Simulation summary

When cubic Rb2NbI6 [Fm-3m] is calculated with DFT (LDA), the D(E) averaged from about 0.4 eV below to about 0.4 eV above E_F is 0.647 states/eV per atom.